First-principles data

DFT-PBEsol run on single Sb atom adsorbed at the B step edge (triangular microfacet) of Ru(0001) (remark: not checked against measurements) finished: Ead at the lower side of the step edge (isolated-atom reference, negative = stable) = -5.593 eV
DFT-PBEsol run on single Ru atom adsorbed at the B step edge (triangular microfacet) of Os(0001) (remark: the same calculation in r2SCAN+rVV10 missed its lab check on metal adatoms; functionals disagree on its spin) finished: Ead at the lower side of the step edge (isolated-atom reference, negative = stable) = -7.107 eV
DFT-PBEsol run on single Al atom adsorbed at the B step edge (triangular microfacet) of Pd(111) (remark: the same calculation in r2SCAN+rVV10 missed its lab check on metal adatoms; the adatom is metastable, as it's lower once it enters or rearranges the surface; the program warned about an electronic state) finished: Ead at the lower side of the step edge (isolated-atom reference, negative = stable) = -5.992 eV
DFT-PBEsol run on single Sn atom adsorbed at the B step edge (triangular microfacet) of Ir(111) (remark: the same calculation in r2SCAN+rVV10 missed its lab check on metal adatoms) finished: Ead at the lower side of the step edge (isolated-atom reference, negative = stable) = -5.842 eV
r²SCAN+rVV10 run on single Co adatom at a square-microfacet (A-type) step on the Mg(0001) surface (remark: this method missed its lab check on metal adatoms; the adatom is metastable, as it's lower once it enters or rearranges the surface) finished: Ead at the lower side of the step edge (isolated-atom reference, negative = stable) = -3.352 eV
DFT-PBEsol run on single Pd adatom at a square-microfacet (A-type) step on the Hf(0001) surface (remark: the same calculation in r2SCAN+rVV10 missed its lab check on metal adatoms) finished: Ead at the lower side of the step edge (isolated-atom reference, negative = stable) = -6.032 eV